DFT results

| Formula | Space group | Functional | Arithmetic mean of the Voigt and Reuss shear moduli [GPa] | Isotropic Young's modulus in the Voigt–Reuss–Hill (VRH) scheme [GPa] | Elastic stiffness constant C11 [GPa] | Elastic stiffness constant C12 [GPa] | Elastic stiffness constant C13 [GPa] | Elastic stiffness constant C33 [GPa] |
|---|---|---|---|---|---|---|---|---|
| Cd4ZnS4Se | R3m | Stillinger-Weber (force field) | 40.23 | 99.78 | 120.9 | 36.92 | 33.75 | 125.1 |